r2SCAN meta-GGA predicts that the (110) facet of Co1 Si1 V1 in F-43m (thickness t = 7.6 Å) has a surface energy γ of 2.9 J/m2.